First-principles data

Within r2SCAN ΔSCF on r2SCAN+rVV10 geometries, a surface Zn atom (bonded to 3 O, and to O of the adsorbate; 1.6 Å below the adsorbate-free surface's top heavy atom) beside intact adsorbed Si(OEt)4 on clean surface of InGaZnO4 in the amorphous phase (areal coverage of 0.86 per square nanometer) (remark: its lab check passed, but had no case like this; one small patch, and a learned potential made the glass; its calibration, in a metal, may not carry over; at best metastable, as a reacted form is lower) is found to have a core-level Zn 2p3/2 binding energy (from the vacuum level of the adsorbate-free surface, calibrated to one measured line) of 1027.34 eV.

fluorinated wurtzite ZnO(0001), with 5.6 bridging F per nm² was studied in r2SCAN ΔSCF on r2SCAN+rVV10 geometries (remark: its lab check passed, but had no case like this; the slab has an unscreened polarization field; its calibration, in a metal, may not carry over), where its core-level Zn 2p3/2 binding energy (interior line, about 5 Å deep, from the vacuum level, calibrated to one measured line) equals 1026.73 eV.

A Zn atom (bonded to 2 C, and to 2 Al and 2 Ru of the surface) of intact adsorbed ZnEt2 on bare RuAl(110) (coverage 1.00 per nm²) was studied in PBEsol ΔSCF on r2SCAN+rVV10 geometries (remark: its lab check passed, but had no case like this; its calibration, in a metal, may not carry over; at best metastable, as a reacted form is lower), where its core-level Zn 2p3/2 binding energy (from the Fermi level, calibrated to one measured line) equals 1021.47 eV.